Simulation summary

| crystal | symmetry | theory | volume [Å³/atom] |
|---|---|---|---|
| MgHfZn | P4/nmm | LDA | 18.1 |